Simulation summary

Within DFT (PBEsol), As substituting for O in LiNbO2 [P63/mmc] (1 in 16) is found to have a substitution energy of 6.93 eV.